Simulation summary

PBE gives Cs3SbAsI9 (space group P3m1) an a-axis length of 8.552 Å, a lattice parameter c of 10.48 Å, a crystallographic density D_x of 4.347 g/cm^3 and a mean nearest-neighbor separation of 3.186 Å. r²SCAN gives trigonal GeSi3O8 (space group P3) an a-axis length of 5.065 Å, a lattice parameter c of 8.725 Å, a crystallographic density D_x of 2.441 g/cm^3, a mean nearest-neighbor separation of 1.618 Å, a minimum first-shell distance around Si of 1.602 Å and a longest Si bond length in the first coordination shell of 1.619 Å. PBE predicts that rhombohedral Sc2TaNbSe6 (space group R3) (at 1 GPa) has an a-axis length of 6.287 Å, a lattice parameter c of 19.46 Å, a crystallographic density D_x of 6.263 g/cm^3, a mean nearest-neighbor separation of 2.648 Å, a minimum first-shell distance around Sc of 2.654 Å and a longest Sc bond length in the first coordination shell of 2.684 Å. PBE predicts that monoclinic Li2Pt7Pd7 (space group Cm) (+0.8% biaxial strain in the (010) plane) has an a-axis length of 9.673 Å, a unit cell dimension b of 5.488 Å, a lattice parameter c of 9.665 Å, a crystallographic density D_x of 14.56 g/cm^3, a mean nearest-neighbor separation of 2.741 Å and a minimum first-shell distance around Li of 2.744 Å. PBE+U gives orthorhombic AgMnVO5 (space group Pmn21) an a-axis length of 3.641 Å, a unit cell dimension b of 5.277 Å and a lattice parameter c of 11.63 Å. As measured, SiC (P63mc) has a = 3.079, c = 20.147 Å (8H1 (ccch stacking)). As measured, SiC (alpha, wurtzite, P63mc) has a density of 3.21 g/cm³ (300 K). r²SCAN gives 8H-silicon carbide (space group P63mc) an a-axis length of 3.079 Å, a lattice parameter c of 20.14 Å, a crystallographic density D_x of 3.222 g/cm^3 and a mean nearest-neighbor separation of 1.885 Å. PBE predicts that Ti2NbCo2Al3 (space group Pmm2) (-3.6% uniaxial strain along [100]) has an a-axis length of 3.884 Å, a unit cell dimension b of 4.047 Å, a lattice parameter c of 7.394 Å, a crystallographic density D_x of 5.536 g/cm^3, a mean nearest-neighbor separation of 2.582 Å and a minimum first-shell distance around Nb of 2.580 Å. PBEsol predicts that tetragonal Pb2SnTiO6 (space group P4mm) (-2% biaxial strain in the (001) plane) has an a-axis length of 5.502 Å, a lattice parameter c of 4.350 Å, a crystallographic density D_x of 8.536 g/cm^3, a mean nearest-neighbor separation of 2.031 Å, a minimum first-shell distance around Ti of 1.746 Å and a longest Ti bond length in the first coordination shell of 1.943 Å. Experimentally, unstrained GdCo3B2 (P6/mmm) has a = 5.056 Å (298 K). PBEsol predicts that GdCo3B2 (space group P6/mmm) (-3% uniaxial strain along [0001]) has an a-axis length of 5.023 Å, a lattice parameter c of 2.877 Å, a crystallographic density D_x of 9.396 g/cm^3, a mean nearest-neighbor separation of 2.181 Å, a minimum first-shell distance around B of 2.042 Å and a longest B bond length in the first coordination shell of 2.042 Å. r²SCAN predicts that monoclinic Pt8Ge3Si5 (space group Pm) (+2% uniaxial strain along [100]) has an a-axis length of 5.777 Å, a unit cell dimension b of 7.243 Å, a lattice parameter c of 5.999 Å, a crystallographic density D_x of 12.69 g/cm^3, a mean nearest-neighbor separation of 2.433 Å and a minimum first-shell distance around Ge of 2.501 Å. PBE+D3(BJ) predicts that TaMo3S6Se2 (space group Pm) (-1% biaxial strain in the (001) plane) has an a-axis length of 5.518 Å, a unit cell dimension b of 3.188 Å, a lattice parameter c of 12.24 Å, a crystallographic density D_x of 6.316 g/cm^3, a mean nearest-neighbor separation of 2.426 Å and a minimum first-shell distance around S of 2.397 Å. PBEsol gives rhombohedral Mg2CdZn3O6 (space group R3) an a-axis length of 5.736 Å, a lattice parameter c of 15.71 Å, a crystallographic density D_x of 5.043 g/cm^3 and a mean nearest-neighbor separation of 1.982 Å.